Simulation summary

We ran transition-state theory with Eckart tunneling on PBE0-D3(BJ)//ωB97X-D3(BJ) on the gas-phase reaction Al(CH3CH(CH3)O)(CH3)2 + Si(OCH3)(OSiH3)3 → Al(OSi(OSiH3)3)(CH3CH(CH3)O)(CH3) + C2H6 (second reactant: a molecular model of a methoxy group; surface modeled: silica) (remark: not checked against measurements) and found that its base-10 logarithm of the limiting high-pressure rate constant k_∞ in cm³ molecule⁻¹ s⁻¹ at 100 °C is -40.7, its base-10 logarithm of the limiting high-pressure rate constant k_∞ in cm³ molecule⁻¹ s⁻¹ at 200 °C is -36.1, its base-10 logarithm of the limiting high-pressure rate constant k_∞ in cm³ molecule⁻¹ s⁻¹ at 300 °C is -32.9 and its base-10 logarithm of the limiting high-pressure rate constant k_∞ in cm³ molecule⁻¹ s⁻¹ at 400 °C is -30.7.
We ran optB86b-vdW on r²SCAN geometries on W on Si's site in NiSi [Pnma] (remark: not checked against measurements) and found that its E_sol(W), μ_W = E_bulk(W), μ_Si = E_bulk(Si) is 3.13 eV.
When self-trapped holes (a peroxide at charge +2) in amorphous In-Ga-Zn oxide (In:Ga:Zn = 2:1:2) (on atoms within a few Å of an O site at the top of the valence band, originally bonded to In at 2.06 Å, In at 2.08 Å, Zn at 2.09 Å, Zn at 2.20 Å) is calculated with HSE06 (relaxed in HSE06) (remark: a learned potential made the glass; not checked against measurements, and a related check on crystals missed; one site in one model), the (2+/0) transition level below the conduction band is 1.66 eV and the (2+/0) transition level above the valence band is 0.64 eV.
We ran PBE0-D3(BJ)/SMD//B3LYP-D4 on the aqueous oxidation of the Si-Si bond of Si(SiH3)(OH)2-SiH3 (a cluster model of silicon) by H2O2 with H3O⁺ (3 extra explicit H2O, preassociated etchant at 1 mol/L, multistep oxidation) (remark: this method missed its lab check; in ωB97M-V/SMD it lies below a neighboring minimum, so is no barrier from that side) and found that its free energy of TS1 (Si–O formation with H transfer) relative to the isolated reactants at 25 °C is 41.6 kJ/mol.
When RhH(PF3)4 adsorbed on RhAl(110) exposing both Al and Rh atoms is calculated with detailed balance with unit sticking on r²SCAN+rVV10//rev-vdW-DF2 (remark: the same calculation in rev-vdW-DF2 missed its lab check on binding energies), the log10 of the rate constant for desorption in s⁻¹ at 200 °C is 10.6, the log10 of the rate constant for desorption in s⁻¹ at 300 °C is 11.8 and the log10 of the rate constant for desorption in s⁻¹ at 400 °C is 12.5.
We ran HSE06 ΔSCF on r²SCAN+rVV10 geometries on an N atom (in FN; bonded to F, and to 2 Si of the surface) of reacted NF3 (split into FN (on Si) and 2 × F (on Si)) on 2×1-reconstructed Si(100) slab with both atoms of every dimer singly H-terminated (surface coverage 0.85 nm⁻²) (remark: other products may be lower; less sure, as electrons probably drifted into a level that the hole pulls down) and found that its E_B(N 1s) (adsorbate-free surface E_vac = 0, calibrated to one experimental line) is 404.04 eV.
We ran vdW-DF2 on HBr on clean Ta(110) (adsorbed as the whole molecule, 0.81 per square nanometre) (remark: the same calculation in r2SCAN+rVV10 missed its lab check; at best metastable, as a reacted form is lower in r2SCAN+rVV10) and found that its adsorption energy (negative if bound) is -0.18 eV.
When the adsorbed TaBr species on the N-terminated (10-11) facet of ε-phase TaN is calculated with rev-vdW-DF2, the closest Ta(ads)–N(surf) contact is 2.00 angstrom, the shortest Ta(adsorbate)–Ta(surface) bond length is 2.83 angstrom and the Ta–Br bond distance in the adsorbate is 2.46 angstrom.
We ran r²SCAN+rVV10 on the etch step (*O)2SiF2 + HCl(g) + H2O(g) → (*O)SiClF2 + *OH + H2O(g) (HCl breaking the Si-O back bond, with H2O as the proton's relay) on hydroxylated α-quartz SiO2(0001) (9.7 geminal silanols/nm²) (1.44 nm² surface cell) (remark: not checked against measurements; a better way to the gas may need less) and found that its E_des of the gaseous product is 0.63 eV.
We ran ωB97M-V/C-PCM//B3LYP-D4 on the splitting of the silicon model compound SiH(SiH3)(OH)-SiH3 at the Si-Si bond by the HF2⁻ anion in water (3 additional explicit H₂O, etchant at 1 mol L⁻¹, associative reaction path) (remark: this method missed its lab check) and found that its complexation free energy at 25 °C (reactant complex minus separated reactants) is 22.4 kJ/mol, its Gibbs energy change at 25 °C on going from the separated reactants to transition state 1 (Si-F formation accompanied by 2 H transfers) is 53.7 kJ/mol, its Gibbs energy change from the separated reactants to the first intermediate (adduct) at 25 °C is 29.6 kJ/mol, its ΔG(TS2, Si–Si cleavage) vs. separated reactants at 25 °C is 61.5 kJ/mol, its ΔG(IM2) relative to isolated reactants (bond cleaved, new group on central atom, T = 25 °C) is 56.2 kJ/mol and its TS3 Gibbs energy vs. free reactants (2 H transfers, 25 °C) is 60.3 kJ/mol.
We ran harmonic transition-state theory on RPBE//rev-vdW-DF2 on the reaction Al(CH3)2* + TiI4* → Al(CH3)2I* + TiI3* on the Al-terminated Al3Ti(110) surface (remark: the saddle is only one stage's, and another may be higher; DFT didn't follow the whole path; further bonds break past the saddle) and found that its base-10 logarithm of the per-site forward rate constant in s⁻¹ at 200 °C and unit coverages is 8.2, its base-10 logarithm of the per-site forward rate constant in s⁻¹ at 300 °C and unit coverages is 8.8 and its base-10 logarithm of the per-site forward rate constant in s⁻¹ at 400 °C and unit coverages is 9.3.
When cyclo[C(CH2CH3)CHCH(O)CHCH]* + * → cyclo[C(CHCH3)CHCH(O)CHCH]* + H* over Ru(10-11) is calculated with harmonic transition-state theory on rev-vdW-DF2 (remark: this method missed its lab check on barriers), the lg(k_fwd/s⁻¹) at 200 °C is 12.8, the lg(k_fwd/s⁻¹) at 300 °C is 12.8, the lg(k_fwd/s⁻¹) at 400 °C is 12.8 and the 300 °C reverse rate constant per site at unit coverages, log10(k/s⁻¹) is 6.8.
We ran ωB97X-D3(BJ) on gaseous Zr(OiPr)⁻ (triplet, anion of: isopropoxozirconium) and found that its ZPE is 2.644 eV.
We ran r²SCAN+rVV10 on a free-standing (100) film of 8 cation layers cut from tetragonal (P42/nmc) HfO2 (indexed on a 3.6 × 3.6 × 5.2 Å cell, with 3 NH3 taken up on each face per 37 Å² cell) (remark: the same calculation in HSE06 missed its lab check; some molecules are loosely bound and turn easily; sensitive to the arrangement of H; the k-mesh can miss a band edge) and found that its ionization energy (IE) from the bulk VBM to the higher of the two faces' vacuum levels is 5.46 eV and its bulk-referenced ionization potential on the side with the lower vacuum level is 5.40 eV.
When a Zn atom (bonded to 4 O; 3.32 Å from the defect) at interstitial H (charge +1; as a hydroxyl; nearest metals Zn at 2.5 Å, In at 2.7 Å, Ga at 2.8 Å, Ga at 3.0 Å and In at 3.1 Å) in amorphous In-Ga-Zn oxide (In:Ga:Zn = 3:1:2) is calculated with r²SCAN (remark: not checked against measurements; a learned potential made the glass; the structure isn't a minimum in HSE06; without the cell's charged background, about 0.2 eV higher per unit of positive charge; with the core hole its sign may differ), the initial-state Zn 1s core-level shift (CLS) from the mean Zn binding energy in the defect-free film is 0.20 eV and the initial-state Zn 1s core-level binding energy shift relative to the same atom in the defect-free structure is 0.29 eV.
We ran r²SCAN (VASP) on Li occupying an interstitial site at a (5,3)-type triple Shockley fault lying in the (0001) plane of SiC [P63mc, No. 186] (4H host, Zhdanov sequence running toward the Si-terminated surface, +1 charge state, energy zero at its ground-state bulk site on the polar SF's lower-energy side) (remark: not checked against measurements; uncertain by about 0.01 eV from the potential step across the fault) and found that its site energy E_site for a position adjacent to 4 C and offset 0.3 Å from the middle of the fault toward the cation-polar face is 0.184 eV, its site energy at 0.3 Å from the fault center toward the anion face, next to 4 Si and 6 C is 1.575 eV, its site energy E_site for a position adjacent to 4 C and offset 2.2 Å from the middle of the fault toward the anion-polar face is 0.130 eV, its site energy E_site for a position adjacent to 3 C and offset 2.7 Å from the middle of the fault toward the cation-polar face is 0.377 eV, its site energy at 2.8 Å from the fault center toward the anion face, next to 4 Si and 6 C is 1.526 eV and its site energy E_site for a position adjacent to 4 C and offset 4.7 Å from the middle of the fault toward the anion-polar face is 0.066 eV.